[r²SCAN+rVV10] RbMnFeS3 (C2/c): cell volume per atom = 24 Å³ per atom